DFT results

We ran PBEsol on a neutral niobium vacancy ($\mathrm{V_{Nb}}$) (site 1 of 3) in Ta$_3$Nb$_5$P$_8$ (space group P1, triclinic) (32-atom host supercell, chemical potentials taken from the elemental phases) and found that its energy of formation is 4.90 eV.
We ran PBEsol on Au$_6$Mg$_5$Cu$_3$ (space group Amm2, orthorhombic) (remark: doubtful: the cell and its end members may not have kept one structure) and found that its mixing energy relative to Au$_3$Mg$_4$ and Au$_3$Cu$_4$ in the I4/mmm structure is -6.531 meV per atom.
When the CrRu$_5$ (010) surface (space group Cm, monoclinic) (t$_{film}$ = 5.3 Å) is calculated with HSE06, the work function Φ is 4.58 eV.
We ran HSE06 on SnAg (space group P6$_3$/mmc, hexagonal) and found that its mean density of states in a window of roughly ±0.4 eV centred on E$_F$ is 0.341 states/eV per atom.
When silver on the copper site ($\mathrm{Ag_{Cu}}$) in Na$_5$CuO$_2$S (space group P4/mmm, tetragonal) (1 in every 4 substituted) is calculated with HSE06 (remark: doubtful: it includes the strain energy of another functional's geometry), the substitutional energy is 0.92 eV.
When the (110) surface of Nb2IrPd (space group P4/mmm) (7.9 Å film) is calculated with rev-vdW-DF2, the work function Φ is 4.42 eV.
We ran LDA on a neutral sulfur vacancy ($\mathrm{V_{S}}$) in Hf$_3$TiS$_2$Se$_6$ (space group C2/m, monoclinic) (36-atom host supercell, chemical potentials taken from the elemental phases) (remark: doubtful: it includes the strain energy of another functional's geometry) and found that its energy of formation is 3.42 eV.
We ran HISS on a thin film exposing the (10-10) face of Mo$_2$GaC (thickness ≈ 8 Å, Sn substituted for the outermost Ga) and found that its mean density of states in a window of roughly ±0.2 eV centred on E$_F$ is 0.398 states/eV per atom.
We ran r2SCAN on aluminum on the zinc site ($\mathrm{Al_{Zn}}$) in CaZn (space group R-3m, rhombohedral) (1 in every 14 substituted) and found that its unit-cell parameter a is 4.382 Å, its c is 20.97 Å, its mean dopant–neighbour distance over the 3 closest atoms is 2.537 Å and its relative variation of the volume per atom is 0.387 %.
We ran LDA on the ZrCuSi$_2$ (100) surface (space group P4/nmm, tetragonal) (t$_{film}$ = 3.7 Å) (remark: doubtful: it includes the strain energy of another functional's geometry) and found that its surface energy per unit area is 1.99 J m-2.
When gallium on the aluminum site ($\mathrm{Ga_{Al}}$) (next to 1 As and 3 Sb) in InAl$_3$AsSb$_3$ (space group Amm2, orthorhombic) (1 in every 12 substituted) is calculated with RS-DDH, the calculated largest E$_g$ near the Fermi energy is 0.833 eV and the calculated highest occupied to lowest unoccupied eigenvalue gap is 0.833 eV.
We ran rVV10 on rubidium on the barium site ($\mathrm{Rb_{Ba}}$) in BaSbSe$_2$F (space group P2$_1$/c, monoclinic) (1 in every 8 substituted) and found that its substitutional energy is 3.56 eV.
When MgAuAg3 (space group Cmcm) is calculated with PBEsol, the K$_0$ is 111 GPa.
We ran r2SCAN on a (010) film of KLi2Sb (about 14 Å thick (on the ordered crystal's own axes), with Ag for the outermost Li) and found that its calculated band-gap energy is 1.19 eV.
We ran HSE06 on the Sr$_2$CoOsO$_6$ (100) surface (space group I4/m, tetragonal) (t$_{film}$ = 11.0 Å) (remark: doubtful) and found that its maximum site-projected spin moment is 2.967 μ_B.
When arsenic on the sulfur site ($\mathrm{As_{S}}$) (next to 2 S) in NaTlS$_3$ (space group Cm, monoclinic) (1 in every 18 substituted) is calculated with PBEsol, the calculated highest occupied to lowest unoccupied eigenvalue gap is 0.195 eV.
We ran PBEsol on V$_4$Pd$_4$Ag$_3$Au (space group C2, monoclinic) (remark: doubtful) and found that its ρ is 10.89 g/cm^3, its mean nearest-neighbour (NN) spacing is 2.690 Å, its unit-cell parameter a is 9.096 Å, its unit-cell edge length b is 8.233 Å, its c is 4.755 Å and its β (conventional cell) is 100.1 deg.
We ran r2SCAN on a (010)-oriented surface of SrO$_2$ (strontium peroxide) (space group Immm, orthorhombic) (t$_{film}$ = 10.9 Å) and found that its surface energy per unit area is 0.89 J m-2.
We ran r2SCAN+D3(BJ) on AlIn3Se4 (space group Cm) and found that its conduction-band effective mass is 0.15 m0.
When a neutral copper-on-germanium antisite defect ($\mathrm{Cu_{Ge}}$) (site 3 of 3) in Ca$_2$AuCu$_3$Ge$_4$ (space group P-4m2, tetragonal) (30 atoms per supercell) is calculated with LDA, the mean density of states in a window of roughly ±0.4 eV centred on E$_F$ is 0.406 states/eV per atom.
When a (100)-oriented surface of CsCaBr$_3$ (cesium calcium bromide) (space group Cmcm, orthorhombic) (t$_{film}$ = 6.4 Å) is calculated with r2SCAN, the surface energy per unit area is 0.32 J m-2.
We ran PBEsol on a neutral molybdenum-on-hafnium antisite defect ($\mathrm{Mo_{Hf}}$) (9-fold site) in Hf$_2$TaMoSi$_2$ (space group Pmc2$_1$, orthorhombic) (24-atom host supercell, chemical potentials taken from the elemental phases) and found that its energy of formation is 1.79 eV.
We ran HSEsol on the BaIrIn$_2$ (11-20) surface (space group R3m, rhombohedral) (t$_{film}$ = 4.7 Å) (remark: doubtful: it includes the strain energy of another functional's geometry) and found that its surface energy per unit area is 0.77 J m-2.
When antimony on the manganese site ($\mathrm{Sb_{Mn}}$) in MnFe$_2$Si (space group Fm-3m, cubic) (1 in every 8 substituted) is calculated with PBEsol, the mean density of states in a window of roughly ±0.4 eV centred on E$_F$ is 0.753 states/eV per atom, the spin polarization P close to the Fermi level is 81.80 %, the total magnetic moment per cell is 22 μ_B and the maximum site-projected spin moment is 2.544 μ_B.